* C14H10IN in Cc, No. 9: r2SCAN+rVV10 mean atomic volume 11.0 Å^3/atom
* PdNiSrAs2 in P4/nmm, No. 129: r2SCAN meta-GGA mean atomic volume 18.8 Å^3/atom
* Ga2Pt8Sb in C2/m, No. 12: r2SCAN meta-GGA mean atomic volume 16.0 Å^3/atom
* SnScCuTe3 in Pnma, No. 62: r2SCAN+rVV10 mean atomic volume 26.4 Å^3/atom
* V2CoNi in P4/mmm: r2SCAN meta-GGA mean atomic volume 11.6 Å^3/atom
* LiCl2 in P-1: r2SCAN+rVV10 mean atomic volume 20.8 Å^3/atom
* MnSrK2Cl6 in P21/c, No. 14: r2SCAN+U+rVV10 mean atomic volume 27.5 Å^3/atom
* Pu6UO12 in R-3, No. 148: r2SCAN+U mean atomic volume 15.4 Å^3/atom
* NiCuS2 in Cmc21, No. 36: r2SCAN meta-GGA mean atomic volume 16.3 Å^3/atom
* RbNpP2O8 in C2/m, No. 12: r2SCAN meta-GGA mean atomic volume 17.0 Å^3/atom
* Au4Cu15Mn in P4/mmm, No. 123: r2SCAN meta-GGA mean atomic volume 12.9 Å^3/atom
* Rb2BaSnSe4 in I-42m: r2SCAN+rVV10 mean atomic volume 32.6 Å^3/atom
* Al4Pd3ScLa2 in P-4m2, No. 115: r2SCAN meta-GGA mean atomic volume 21.0 Å^3/atom
* Ce6O5N in C2/m, No. 12: r2SCAN meta-GGA mean atomic volume 15.9 Å^3/atom
* Pd5Zr4Sc in P4/mmm, No. 123: r2SCAN meta-GGA mean atomic volume 18.4 Å^3/atom
* Ag2AsPS4 in P1, No. 1: r2SCAN+rVV10 mean atomic volume 22.8 Å^3/atom
* BeAc2BaS5 in I4/mcm, No. 140: r2SCAN meta-GGA mean atomic volume 24.6 Å^3/atom
* Mn4YP2 in P42/mnm, No. 136: r2SCAN meta-GGA mean atomic volume 14.6 Å^3/atom
* AgBa2Ge3 in Fmmm, No. 69: r2SCAN meta-GGA mean atomic volume 28.1 Å^3/atom
* PtTeICl in P21/m, No. 11: r2SCAN+rVV10 mean atomic volume 25.9 Å^3/atom
* SnNiCoSc in F-43m, No. 216: r2SCAN meta-GGA mean atomic volume 15.2 Å^3/atom
* C8H7BrO3 in P21/c: r2SCAN+rVV10 mean atomic volume 10.3 Å^3/atom
* In2LaCa in P4/mmm, No. 123: r2SCAN meta-GGA mean atomic volume 30.1 Å^3/atom
* Ga12ZnY3 in P4/mmm, No. 123: r2SCAN meta-GGA mean atomic volume 18.6 Å^3/atom